Calculated properties

Ba4TeSe3 [Im-3m] by MS2 (remark: doubtful: it includes the strain energy of another functional's geometry) -> mixing energy relative to BaTe and BaSe in the Pm-3m structure 26.90 meV/atom